## D019 Ti3In in P63/mmc
anisotropic Eliashberg theory in r2SCAN results
anisotropic Eliashberg Tc (r2SCAN): 0.0 K